DFT results

| crystal | theory | remark | εd − EF of surface-layer Mo [eV] | εd − EF of surface-layer Pd [eV] |
|---|---|---|---|---|
| Mo(110) with Pd in a quarter of its top layer | r²SCAN+rVV10 | the added element's arrangement is assumed | -0.23 | -2.75 |